First-principles data

Within r²SCAN+D4, a neutral Al-site vacancy (site 2 of 2) in InAl2N3 in #146 (24-atom cell, from the pure elements) is found to have a formation energy of 9.69 eV.
FeCu4Se4 in #121 was studied in rMS-RPBEl (remark: doubtful: it includes the strain energy of another functional's geometry), where its formation energy equals -0.10 eV per atom.
The (100) face of Cs2N3Br in #127 (6.3 Å film) was studied in DFT-HSE06, where its mean distance to the nearest neighbour equals 2.226 Å, its distance between the film's outermost nuclei equals 4.582 Å and its shortest distance between two atoms equals 1.162 Å.
Within DFT-r2SCAN, Cs2CuAuCl6 in I4/mmm is found to have a formation energy of -1.35 eV per atom.
Within DFT-PBEsol, a neutral Cu-site vacancy (6-fold site) in Mn3Cu3Se8 in #166 (28-atom cell) is found to have a density of states within about 0.4 eV of the Fermi level of 0.584 states/eV per atom, a spin polarisation near the Fermi level of 0.88 %, a net spin moment of the cell of 15.12 μB and a largest spin moment on one atom of 2.655 μB.
Within HISS, substitutional P on the O site (next to 1 Sn) in Sr4MnSnO8 in #123 (1 in 16) (remark: not the ground state; doubtful: the run may have ended in a false, metastable or unconverged electronic or spin state) is found to have a net spin moment of the cell of 5.889 μB and a largest spin moment on one atom of 2.934 μB.
Within LC-ωPBE, Ba2GaSnAs in P-1 (remark: doubtful) is found to have a calculated widest gap near the Fermi level of 4.463 eV and a calculated gap between filled and empty levels of 4.463 eV.
Within DFT (LDA), Sc4ZrCu in #123 is found to have a density of states within about 0.4 eV of the Fermi level of 1.398 states/eV per atom.
Neutral interstitial O in Ta2Rh3 in #43 (30-atom cell) was studied in DFT-r2SCAN, where its density of states within about 0.4 eV of the Fermi level equals 0.585 states/eV per atom.
Within HSEsol, the (100) face of Sc2Se2Te in #71 (3.9 Å film) is found to have a calculated smallest direct gap of 2.161 eV.
A neutral Al vacancy in Sc2FeAl4Si2 in I4/mmm (36-atom cell) was studied in DFT-PBEsol (remark: doubtful: it relaxed to a cell whose proportions differ from the given one's by over 8%), where its density of states within about 0.4 eV of the Fermi level equals 0.453 states/eV per atom.
Mg substituting for Na (site 1 of 3) in Na2ZrSe3 in C2/m (1 in 12) was studied in DFT-HSE06 (remark: doubtful), where its net spin moment of the cell equals 1 μB.